DFT results

Within r²SCAN+U, tavorite lithium iron fluorosulphate (P-1) is found to have a mean on site force constant (Li) of 59 N/m, a mean on site force constant (Fe) of 174 N/m, a mean on site force constant (S) of 1233 N/m, a mean on site force constant (O) of 361 N/m and a mean on site force constant (F) of 111 N/m.
Within r2SCAN, Zn$_2$Ge$_2$AsP$_3$ (C2) is found to have a mean on site force constant (Zn) of 116 N/m, a mean on site force constant (Ge) of 209 N/m, a mean on site force constant (As) of 185 N/m and a mean on site force constant (P) of 192 N/m.